Simulation summary

hydroxylated m-HfO$_2$(001) (7.6 bridging OH/nm²) after adsorption of 1.9 HF/nm², removal of one surface atom as H2O(g), 1.05 nm² cell | HSE06//r2SCAN+rVV10 (remark: not checked against measurements; an upper bound) | energy of removal at the most favourable site found, using surface ligands where any are needed: 1.10 eV